1. amorphous InGaZnO<sub>4</sub> cooled from the melt at 270 K/ps, O atom (bonded to 2 In, 1 Ga and 1 Zn at 1.81 to 2.45 Å), non-defective cell, melt-quench realization 5: LAK on r2SCAN geometries (remark: such values missed their lab check; a learned potential made the glass) electric quadrupole coupling constant C_Q of the O-17 nucleus 2.24 MHz